Computed values

Within PBEsol on HSE06 geometries, Ti on Hf's site next to interstitial O in HfO2 (space group Pca21) (charge -1, spin 1/2, about C1 symmetry, nucleus: Ti with 7 O at 1.86 to 2.44 Å, part of the defect, 2.96 Å from the atom with the most spin) (remark: not checked against measurements; this charge is never the stable one; the electron may be partly the host's own) is found to have an e²qQ/h of ⁴⁷Ti of 39.9 MHz.

Within HSE06, Si on Al's site next to Ti on Al's site in wurtzite AlN (space group P63mc) (charge +1, spin 1/2, about C1 symmetry, nucleus: Ti with 4 N at 1.95 to 2.06 Å, part of the defect and with the most spin) (remark: not checked against measurements) is found to have an e²qQ/h of ⁴⁷Ti of 35.1 MHz and a ηQ of 0.28.